First-principles data

Crystal & Space group & Case & Method & Remark & Result \\
\hline
alpha-Al2O3 & R-3c & Au on Al's site, net spin 2 μB at charge 0 and 1 μB at charge -1 & DFT (r2SCAN) & from an extrapolated curve; such barriers missed their lab check, and real ones can be far lower & classical barrier for electron capture at charge state 0 (configuration-coordinate diagram) 1.61 eV \\
the reaction N2H4* → 2 NH2* on Rh(111) precovered with 1.9 (EtCp) per nm² & - & 1.57 nm² cell & harmonic transition-state theory on RPBE//rev-vdW-DF2 & - & log10 of the forward rate constant in s⁻¹ at 200 °C 3.4; log10 of the forward rate constant in s⁻¹ at 300 °C 4.9; log10 of the forward rate constant in s⁻¹ at 400 °C 5.9; base-10 logarithm of the per-site reverse rate constant in s⁻¹ at 300 °C and unit coverages -0.4 \\